1. CsTlSc2S4 (P-6m2): r²SCAN mean atomic volume 25 Å³/atom
2. VRuRhGa (P4mm): r²SCAN mean atomic volume 14 Å³/atom
3. FrCr5Te8 (C2/m): r2SCAN+rVV10 mean atomic volume 28 Å³/atom
4. Pd2PtSe4 (Imma): r²SCAN mean atomic volume 21 Å³/atom
5. W2Ru3Ga (P4/mmm): r²SCAN mean atomic volume 14 Å³/atom
6. Sr3Ca3Zn4 (Amm2): r²SCAN mean atomic volume 32 Å³/atom
7. CaLa2ScTe4 (P2/m): r2SCAN+rVV10 mean atomic volume 31 Å³/atom
8. TiCu5Ga2 (P4/mmm): r²SCAN mean atomic volume 13 Å³/atom